Simulation summary

When MnCo₄Sn (space group F4̄3m, No. 216) is calculated with r2SCAN, the ΔEf is 0.0 eV/atom.
We ran r2SCAN on BaCe2O4 (space group Pnma) and found that its ΔEf is -3.4 eV/atom.
We ran r2SCAN on cesium niobate (space group Pbcm, No. 57) and found that its ΔEf is -2.6 eV/atom.
When Cu₂Si₃O₇ (space group P2₁/m, No. 11) is calculated with r2SCAN+U+rVV10, the ΔEf is -2.4 eV/atom.
We ran r2SCAN on Sm3Sb5O12 (space group I-43m) and found that its ΔEf is -2.4 eV/atom.
When Ni₃Al₃Si₄ (space group Im3̄m, No. 229) is calculated with r2SCAN, the ΔEf is -0.3 eV/atom.
We ran r2SCAN+rVV10 on CsGe₂SiAsP₂ (space group C2/m, No. 12) and found that its ΔEf is -0.3 eV/atom.
We ran r2SCAN on TaMnSb (space group P4/nmm, No. 129) and found that its ΔEf is -0.2 eV/atom.
We ran r2SCAN on Li₂Sc₂Zr₅N₈ (space group P3m1, No. 156) and found that its ΔEf is -1.8 eV/atom.
When Hg₂In₈SnSe₃S₁₃ (space group R3m, No. 160) is calculated with r2SCAN, the ΔEf is -0.6 eV/atom.
When CaCd₁₁Zn₁₁BeO₂₄ (space group P1, No. 1) is calculated with B3LYP, the ΔEf is -1.5 eV/atom.
When ordered MgTe₀.₀₆₂₅Se₀.₇₅S₀.₁₈₇₅ (space group P6₃/mmc, No. 194) is calculated with r2SCAN, the ΔEf is -1.4 eV/atom.